Simulation summary

formula & theory & energy from the start [eV] \\
\hline
MoS2: monolayer MoS2 with 3 H added and 1 S removed, structure d3396c & PBEsol & -0.08 \\